When Pb2TeSe (P4/mmm) is calculated with HSE06 (remark: doubtful: it includes the strain energy of another functional's geometry), the ΔE_mix vs. Fm-3m PbSe and Fm-3m PbTe is 33.77 meV atom⁻¹.